Calculated properties

amorphous In-Zn oxide (In:Zn = 2:1), In atom (bonded to 5 O; 2.48 Å from the defect) at an O vacancy holding one H (charge -1; as H on metal; the missing O was bonded to 2 In and 2 Zn; nearest metals Zn at 2.1 Å, Zn at 2.2 Å, In at 2.5 Å, In at 2.5 Å and In at 3.2 Å) by HSE06 on r2SCAN geometries (remark: such values missed their lab check, which had only other elements; a learned potential made the glass; the structure isn't a minimum in HSE06; it may ionize in a larger cell; metals trap two of the electrons, and in HSE06 such forms are almost never as stable as charge +1; includes a lasting rearrangement of the glass) → C_Q(¹¹⁵In) 424 MHz
V_O–2F complex near the Al2O3/Al0.25Ga0.75N(0001) interface, 0.8 Å into the amorphous Al2O3 from interface 1, the Ga face, (0001), of Al0.25Ga0.75N against Al2O3 by HISS (remark: one site in one model; a nearby site is lower; a lower state of another sort isn't counted; a lower structure may be missing; not checked against measurements) → energy gained on binding 2 isolated fluorine atoms, Fermi level at the VBM of Al0.25Ga0.75N 4.70 eV, Eb relative to 2 isolated F atoms (Eb > 0 if bound), EF at midgap of Al0.25Ga0.75N 9.29 eV
amorphous SiO2 with a surface OH density of 4.1 nm⁻², band of the Si-O stretch of OH bonded to Si (mixed with the bend of OH bonded to Si; motion of the slab's own bonds; the highest in wavenumber of 3 such; one mode per cell) at the reacting site after the step (O)2Hf(NEtMe)2* + H2O → (O)2Hf(NEtMe)(OH)* + HNEtMe (earlier: Hf(NEtMe)4 binds at O-H and loses NEtMe as HNEtMe, then the grafted group loses NEtMe as HNEtMe to another O-H), 1.5 nm² cell by PBEsol (remark: one small patch, and a learned potential made the glass; the product may have lower forms) → average length of the stretching bonds 1.603 Å
overall deposition reaction WF6(g) + 2 (CH3)2NNH2(g) → W(s) + 2 CH3NCH2(g) + N2(g) + 6 HF(g) by r2SCAN+rVV10//rev-vdW-DF2 (remark: this method missed its lab check, putting depositions too far uphill) → reaction energy without zero-point or thermal corrections 4.40 eV, reaction Gibbs energy at 200 °C with all gaseous species at partial pressures of 1 bar -0.28 eV, reaction Gibbs energy at 300 °C with all gaseous species at partial pressures of 1 bar -1.16 eV, reaction Gibbs energy at 400 °C with all gaseous species at partial pressures of 1 bar -2.05 eV
wurtzite aluminum nitride (P6_3mc), Zn-Be pair (ZnAl–BeAl), charge +1, spin 3/2, about Cs symmetry, nucleus: N with 3 Al at 1.89 Å, with the most spin by DD-PBE0 on HSE06 geometries (remark: a lower, rearranged state exists; a state with opposed spins is lower; the ground state is unsure) → ¹⁴N isotropic hyperfine coupling constant 7.32 MHz, ¹⁴N anisotropic hyperfine constant b (A∥ = a + 2b) 11.8 MHz, e²Qq/h (¹⁴N) 5.72 MHz, spin density integrated over the atom's Voronoi cell 0.773 electrons
zirconium nitride (Fm-3m), free-standing (100) nanofilm (thickness 2.98 nm), 13 atomic layers by RPBE on rescaled r2SCAN geometries (remark: this method missed its lab check on elements' work functions) → work function 2.13 eV
the reaction MoCp(CO)2(NO)* → Mo(cyclo[CCHCHCHCH])(CO)2(NO)* + H* on Mo(110) precovered with 6.8 O per nm², 1.75 nm² cell by harmonic transition-state theory on rev-vdW-DF2 (remark: this method missed its lab check on clean surfaces' barriers; an adsorbed state may be short-lived; the barrier may be too high, as the path starts above the reactants' lowest state; may be too fast, as any rise to the separated fragments isn't counted) → log10(k1/s⁻¹), forward step, T = 200 °C -4.5, log10(k1/s⁻¹), forward step, T = 300 °C -1.3, log10(k1/s⁻¹), forward step, T = 400 °C 0.9
hexagonal lanthanum oxide (P-3m1), H-Al pair (H_i–Al_La), charge 0, spin 1/2, about C1 symmetry, nucleus: O with 4 La at 2.33 to 2.39 Å, 2.39 Å from the atom with the most spin by r2SCAN on HSE06 geometries (remark: this charge is never the stable one; the cell is far too small for this state) → ¹⁷O quadrupolar coupling constant CQ 0.85 MHz, spin density integrated over the atom's Voronoi cell 0.071 electrons
individual B atom on the (100) surface of Ir by PBEsol (remark: not checked against measurements) → ΔE_ads from the free atom (negative = exothermic) -8.199 eV
osmium (P6_3/mmc), cleavage along the (0001) plane, cut between atomic planes 2.16 Å apart by r2SCAN → rigid decohesion energy at an opening of 0.15 Å 0.267 J m-2, rigid decohesion energy at an opening of 0.3 Å 0.871 J m-2, rigid decohesion energy at an opening of 0.45 Å 1.593 J m-2, rigid decohesion energy at an opening of 0.6 Å 2.321 J m-2, rigid decohesion energy at an opening of 0.8 Å 3.221 J m-2, rigid decohesion energy at an opening of 1.05 Å 4.177 J m-2
P substituting for Ti at the (101) twin boundary in C54 TiSi2, 1.24 solute atoms per nm², with a the shortest axis and c the longest by RPBE (remark: not checked against measurements) → energy of segregation from the same kind of site in bulk TiSi2 to the most stable site (negative if bound) -0.52 eV
gas-phase dissociative electron attachment e⁻ + SbCl2(OSiMe3) → SbCl(OSiMe3)⁻ + Cl by ωB97M-V//ωB97X-D3(BJ) (remark: not checked against measurements) → minimum energy thermochemically required for the reaction at 0 K 1.96 eV
amorphous Ga-Zn mixed oxide with a molar Ga-to-Zn ratio of 2:1, O atom (neighbours Ga at 1.85 Å (which has 4 O), Ga at 1.87 Å (4 O), Ga at 1.92 Å (4 O); 3.99 Å from the defect) at an O vacancy (charge +2; the missing O was bonded to 2 Ga and 1 Zn; nearest metals Ga at 2.1 Å, Zn at 2.1 Å, Ga at 2.5 Å, Zn at 2.8 Å and Ga at 3.1 Å), 1 eV broadening, energy scale calibrated to ZnO's measured peak by r2SCAN with a full core hole (remark: such values missed their lab check; a learned potential made the glass; includes a lasting rearrangement of the glass) → rising-edge energy at 0.25 Mb in the O K-edge absorption spectrum 532.94 eV, O K-edge XAS centroid (528–548 eV) 539.01 eV, oxygen K-edge absorption peak energy (1st of 2 peaks) 536.1 eV, photon energy of O K-edge absorption peak 2 of 2 543.6 eV
wurtzite gallium nitride, Be-In pair (Be_i–In_Ga), charge +2, Cs symmetry, local vibrational mode: the highest of 5, mainly a stretch of N-Be by r2SCAN → harmonic wavenumber 900 1/cm, harmonic vibrational frequency with one ¹⁴N atom 1.63 Å from the defect's Be replaced by ¹⁵N 892 1/cm
nickel disilicide (Fm-3m), fluorite-type structure, in tension along [100], other stresses relaxed by r2SCAN (remark: past the first instability in r2SCAN) → true stress at 40% tensile strain 27.6 GPa, true stress at 42.5% tensile strain 28.5 GPa, true stress at 45% tensile strain 29.3 GPa, true stress at 47.5% tensile strain 30.0 GPa, true stress at 50% tensile strain 30.7 GPa, true stress at 52.5% tensile strain 31.3 GPa
ferroelectric lithium niobate, Er incorporated on the Li sublattice (ErLi) by DD-RSH-CAM (remark: a further charge may be stable) → q_max (stable charge states) 2 e, lowest value of q among the stable charge states 0.00 e